Computed values

r²SCAN gives an O atom (bonded to 1 In and 2 Ga; 3.91 Å from the defect) at interstitial H (charge -1; as H on metal; nearest metals Ga at 1.5 Å, Ga at 2.2 Å, Ga at 2.8 Å, Ga at 3.1 Å and Ga at 3.7 Å) in amorphous indium gallium oxide with an atomic In:Ga ratio of 1:2 (remark: not checked against measurements; a learned potential made the glass; usually not the lowest form at this charge; includes a lasting rearrangement of the glass; without the cell's charged background, about 0.2 eV higher per unit of positive charge; with the core hole its sign may differ) an O 1s XPS binding energy shift (initial-state approximation) referenced to the mean of all O sites in the defect-free film of -0.15 eV and an initial-state O 1s core-level binding energy shift relative to the same atom in the defect-free structure of -0.35 eV.
r²SCAN gives an O atom (bonded to 2 In and 1 Ga; 3.24 Å from the defect) at an O vacancy (charge +2; the missing O was bonded to 1 In and 2 Ga; nearest metals Ga at 1.6 Å, Ga at 2.1 Å, In at 2.3 Å, In at 3.3 Å and Zn at 3.6 Å) in amorphous InGaZnO4 (cooled at 270 K/ps) (remark: not checked against measurements; a learned potential made the glass; includes a lasting rearrangement of the glass; without the cell's charged background, about 0.2 eV higher per unit of positive charge; with the core hole its sign may differ) an O 1s XPS binding energy shift (initial-state approximation) referenced to the mean of all O sites in the defect-free film of 0.12 eV and an initial-state O 1s core-level binding energy shift relative to the same atom in the defect-free structure of 0.29 eV.
r²SCAN gives an O atom (bonded to 3 In; 3.38 Å from the defect) at an O vacancy (charge +2; the missing O was bonded to 4 In; nearest metals In at 2.1 Å, In at 2.4 Å, In at 2.6 Å, In at 2.6 Å and Zn at 3.4 Å) in amorphous In-Ga-Zn oxide (In:Ga:Zn = 10:1:1) (remark: not checked against measurements; a learned potential made the glass; without the cell's charged background, about 0.2 eV higher per unit of positive charge; with the core hole its sign may differ) an O 1s XPS binding energy shift (initial-state approximation) referenced to the mean of all O sites in the defect-free film of -0.27 eV and an initial-state O 1s core-level binding energy shift relative to the same atom in the defect-free structure of 0.07 eV.
r²SCAN predicts that an O atom (bonded to 3 In and 1 Ga; 3.60 Å from the defect) at an O vacancy (charge 0; the missing O was bonded to 3 In; nearest metals In at 1.7 Å, In at 1.9 Å, In at 2.6 Å, Ga at 3.4 Å and Ga at 3.5 Å) in amorphous indium gallium oxide with an atomic In:Ga ratio of 1:1 (remark: not checked against measurements; a learned potential made the glass; with the core hole its sign may differ) has an O 1s XPS binding energy shift (initial-state approximation) referenced to the mean of all O sites in the defect-free film of -0.01 eV and an initial-state O 1s core-level binding energy shift relative to the same atom in the defect-free structure of -0.12 eV.
r²SCAN gives an O atom (bonded to 3 Ga; 3.82 Å from the defect) at interstitial H (charge -1; as H on metal; nearest metals Ga at 1.6 Å, Ga at 2.6 Å, Ga at 3.1 Å, Ga at 3.2 Å and Ga at 3.3 Å) in amorphous indium gallium oxide with an atomic In:Ga ratio of 1:5 (remark: not checked against measurements; a learned potential made the glass; usually not the lowest form at this charge; without the cell's charged background, about 0.2 eV higher per unit of positive charge; with the core hole its sign may differ) an O 1s XPS binding energy shift (initial-state approximation) referenced to the mean of all O sites in the defect-free film of -0.36 eV and an initial-state O 1s core-level binding energy shift relative to the same atom in the defect-free structure of -0.62 eV.
r²SCAN predicts that an O atom (of a hydroxyl; neighbours In at 2.07 Å (which has 5 O), In at 2.16 Å (6 O); H at 0.999 Å; 1.0 Å from the defect) at interstitial H (charge +1; as a hydroxyl; nearest metals In at 2.7 Å, In at 2.8 Å, In at 2.9 Å, In at 3.0 Å and In at 3.1 Å) in In-Ga-Zn oxide (amorphous, 4:1:1 metal atomic ratio) (remark: not checked against measurements; a learned potential made the glass; includes a lasting rearrangement of the glass; without the cell's charged background, about 0.2 eV higher per unit of positive charge; with the core hole its sign may differ) has an O 1s XPS binding energy shift (initial-state approximation) referenced to the mean of all O sites in the defect-free film of 0.75 eV and an initial-state O 1s core-level binding energy shift relative to the same atom in the defect-free structure of 0.96 eV.
r²SCAN predicts that an O atom (bonded to 3 Ga; 2.64 Å from the defect) at an O vacancy holding two H (charge 0; as two H on metals; the missing O was bonded to 1 In and 2 Ga; nearest metals Ga at 1.8 Å, In at 2.2 Å, Ga at 2.5 Å, Ga at 2.9 Å and Ga at 3.5 Å) in amorphous indium gallium oxide with an atomic In:Ga ratio of 3:1 (remark: not checked against measurements; a learned potential made the glass; with the core hole its sign may differ) has an O 1s XPS binding energy shift (initial-state approximation) referenced to the mean of all O sites in the defect-free film of 0.00 eV and an initial-state O 1s core-level binding energy shift relative to the same atom in the defect-free structure of -0.31 eV.
r²SCAN gives an O atom (bonded to 1 In and 3 Zn; 3.24 Å from the defect) at an O vacancy holding one H (charge +1; as H on metal; the missing O was bonded to 1 In, 1 Ga and 1 Zn; nearest metals Ga at 2.0 Å, Zn at 2.3 Å, In at 2.7 Å, Zn at 3.3 Å and Zn at 3.5 Å) in In-Ga-Zn oxide (amorphous, 1:3:6 metal atomic ratio) (remark: not checked against measurements; a learned potential made the glass; includes a lasting rearrangement of the glass; without the cell's charged background, about 0.2 eV higher per unit of positive charge; with the core hole its sign may differ) an O 1s XPS binding energy shift (initial-state approximation) referenced to the mean of all O sites in the defect-free film of 0.21 eV and an initial-state O 1s core-level binding energy shift relative to the same atom in the defect-free structure of 0.26 eV.
r²SCAN gives an O atom (bonded to 1 In, 1 Ga and 2 Zn; 3.78 Å from the defect) at an O vacancy holding two H (charge +2; as one H on metal and a hydroxyl; the missing O was bonded to 3 Ga; nearest metals Ga at 1.8 Å, Ga at 2.4 Å, Ga at 2.8 Å, Ga at 2.9 Å and Ga at 3.1 Å) in In-Ga-Zn oxide (amorphous, 1:4:1 metal atomic ratio) (remark: not checked against measurements; a learned potential made the glass; without the cell's charged background, about 0.2 eV higher per unit of positive charge; with the core hole its sign may differ) an O 1s XPS binding energy shift (initial-state approximation) referenced to the mean of all O sites in the defect-free film of 0.61 eV and an initial-state O 1s core-level binding energy shift relative to the same atom in the defect-free structure of -0.01 eV.
r²SCAN predicts that an O atom (neighbours Zn at 2.00 Å (which has 4 O), Zn at 2.04 Å (4 O), In at 2.11 Å (5 O), In at 2.29 Å (5 O)) in amorphous In-Zn oxide (In:Zn = 1:1) (defect-free, quenched sample 4) (remark: not checked against measurements; a learned potential made the glass) has an O 1s XPS binding energy shift (initial-state approximation) referenced to the mean of all O sites in the defect-free film of 0.42 eV.
r²SCAN predicts that an O atom (bonded to 2 In and 1 Ga; 3.51 Å from the defect) at an O vacancy (charge +2; the missing O was bonded to 4 In; nearest metals In at 2.1 Å, In at 2.5 Å, In at 2.6 Å, In at 2.7 Å and Zn at 3.6 Å) in amorphous In-Ga-Zn oxide (In:Ga:Zn = 2:1:1) (remark: not checked against measurements; a learned potential made the glass; without the cell's charged background, about 0.2 eV higher per unit of positive charge; with the core hole its sign may differ) has an O 1s XPS binding energy shift (initial-state approximation) referenced to the mean of all O sites in the defect-free film of -0.07 eV and an initial-state O 1s core-level binding energy shift relative to the same atom in the defect-free structure of 0.23 eV.
r²SCAN predicts that an O atom (bonded to 2 In and 1 Ga; 2.91 Å from the defect) at an O vacancy holding two H (charge +2; as one H on metal and a hydroxyl; the missing O was bonded to 3 In; nearest metals In at 2.0 Å, In at 2.2 Å, In at 2.2 Å, Ga at 3.0 Å and Zn at 3.1 Å) in In-Ga-Zn oxide (amorphous, 4:2:3 metal atomic ratio) (remark: not checked against measurements; a learned potential made the glass; without the cell's charged background, about 0.2 eV higher per unit of positive charge; with the core hole its sign may differ) has an O 1s XPS binding energy shift (initial-state approximation) referenced to the mean of all O sites in the defect-free film of -0.17 eV and an initial-state O 1s core-level binding energy shift relative to the same atom in the defect-free structure of 0.23 eV.